First-principles data

a freestanding (100)-oriented tetragonal ZrO2 (P42/nmc) thin film with a thickness of 8 cation layers (indexed in a 3.6 × 3.6 × 5.2 Å basis, double-sided H2O adsorption, 5 per side per 37 Å² cell) was studied in r²SCAN on r²SCAN+rVV10 geometries (remark: not checked against measurements; some molecules are loosely bound and turn easily; sensitive to the arrangement of H), where its magnitude of the vacuum-level step across the film equals 0.01 eV.
Within HSE06 on r²SCAN+rVV10 geometries, a free-standing (010) slab of polar orthorhombic (Pca21) HfO2 with 6 cation layers (c-axis polarization, 1 HCl added to each side of the slab, in-plane cell area 26 Å²) (remark: not checked against measurements; sensitive to the arrangement of H) is found to have a magnitude of the vacuum-level step across the film of 0.00 eV and an ionisation energy change ΔIE from the bare film (bulk band-edge reference, two-face average) of 0.72 eV.
Within r²SCAN+rVV10, a free-standing Hf0.5Zr0.5O2 slab (parent phase: monoclinic P21/c, orientation: (-111), cation layers: 5) (alternating planes of hafnium and zirconium, uptake of 5 H2O per 44 Å² cell on each face) (remark: not checked against measurements; some molecules are loosely bound and turn easily; sensitive to the arrangement of H) is found to have a magnitude of the vacuum-level step across the film of 0.08 eV and an ionisation energy change ΔIE from the bare film (bulk band-edge reference, two-face average) of -1.32 eV.